Simulation summary

molecular H2 interstitial defect in amorphous InZnO (In/Zn = 1/5), EF = E_CBM, with respect to H2(g) / r2SCAN (remark: a learned potential made the glass; not checked against measurements) / σ(E_form) over void-adjacent sites (intact H2, q = 0) 0.07 eV
perovskite SrTiO3/SrZrO3 (111) superlattice, layers alternately 1 and 3 cation planes thick, unstressed cell, SG P21/c / PBEsol (remark: not checked against measurements) / lowest optical phonon frequency at q = 0 (40-atom cell, no non-analytic correction) 76 cm^-1 / highest optical phonon frequency at q = 0 (40-atom cell, no non-analytical correction) 793 cm^-1
aqueous-phase [WOF(OH)2(H2O)2], distorted Oh, 2S+1 = 2 / ωB97M-V/SMD//B3LYP-D4 with no outer waters / HOMO energy -7.858 eV / LUMO level (possibly a diffuse orbital) 0.625 eV / implicit solvation energy -201.3 kJ mol⁻¹ / electric dipole moment 14.94 D
amorphous Ga2O3, Ga atom (bonded to 5 O; to 4 O without the defect; 3.97 Å from the defect) at an O vacancy holding one H (charge -1; as H on metal; the missing O was bonded to 3 Ga; nearest metals Ga at 1.1 Å, Ga at 1.6 Å, Ga at 2.5 Å, Ga at 3.1 Å and Ga at 3.4 Å) / HSE06 on r2SCAN geometries (remark: such values missed their lab check; a learned potential made the glass; metals trap two of the electrons, and in HSE06 such forms are almost never as stable as charge +1) / gallium-71 quadrupolar coupling C_Q 18.1 MHz
polar orthorhombic (Pca21) HfO2 with La on 6.25% of the cation sites, Y on 6.25% of the cation sites and compensating vacancies on 3.12% of the O sites, stress-free, one quasi-random Hf28La2Y2O62 cell, uniform polarization reversal with the polar and spacer layers swapping roles / HSE06 on r2SCAN+rVV10 geometries / calculated band gap (at the transition state) 5.30 eV
the reaction Mo((CH3)3CN)2(N(CH3)2)2* → Mo((CH3)3CN)2(CH3NCH2)(N(CH3)2)* + H* on Mo(110) precovered with 9.1 O per nm², 1.75 nm² cell / RPBE//rev-vdW-DF2 (remark: the barrier may be too high, as the path starts above the reactants' lowest state; the layer rearranges into a higher form than its reference, and a lower one may exist) / apparent activation energy relative to the gas-phase reactant 2.34 eV / transition-state destabilisation relative to the clean surface, both energies referenced to the gas (positive = less stable) 2.29 eV
a-Al2O3 (7.2 OH/nm²), H2O adsorbed on a full inhibitor layer of ethanol (bound by EtOH + OH* → C2H5O* + H2O; 5.4 per nm²), 1.11 nm² surface unit cell / transition-state theory on optB88-vdW//r2SCAN+rVV10 (remark: r2SCAN+rVV10 missed its lab check on layers' densities and losses; one patch of a glass that a learned potential made; the reference surface relaxed to a lower form; the slab has a lower form) / activation energy for molecular desorption from the Arrhenius equation at 250 °C 0.73 eV / log10(k_des/s⁻¹) for molecular desorption at 150 °C 7.4 / log10(k_des/s⁻¹) for molecular desorption at 250 °C 9.1 / log10(k_des/s⁻¹) for molecular desorption at 350 °C 10.2 / log10(k_des/s⁻¹) for molecular desorption at 450 °C 11.0
protolytic cleavage of a ligand from RhCl(CO)2 by (CH3)3CNH2 yielding Rh((CH3)3CNH)(CO)2 and HCl in the gas phase / collision-limit rate theory on PW6B95-D3(BJ)//ωB97X-D3(BJ) (remark: the same calculation in ωB97M-V missed its lab check on rates; no saddle was found, and the real rate may be far lower; the pair may be trapped as a complex) / base-10 logarithm of an upper limit to the limiting high-pressure rate constant k∞ in cm³ molecule⁻¹ s⁻¹ at 100 °C -20.9 / base-10 logarithm of an upper limit to the limiting high-pressure rate constant k∞ in cm³ molecule⁻¹ s⁻¹ at 200 °C -18.8 / base-10 logarithm of an upper limit to the limiting high-pressure rate constant k∞ in cm³ molecule⁻¹ s⁻¹ at 300 °C -17.5 / base-10 logarithm of an upper limit to the limiting high-pressure rate constant k∞ in cm³ molecule⁻¹ s⁻¹ at 400 °C -16.5